DFT results

- Rh(111) with 9.1×10¹⁴ F/cm² on its terrace, etch step *RhF2 + *F → RhF3(g) (the Rh is an adatom, and takes F from the terrace), lateral cell area of 0.99 nm²: r2SCAN+rVV10 (remark: r2SCAN+rVV10's magnetism here may be an artefact) Rh-F distance at the transition state (a bond that the reaction forms) 2.59 Å, Rh-F distance at the transition state (a bond that the reaction breaks) 2.41 Å, lower bound on the transition state's imaginary frequency 136 cm-1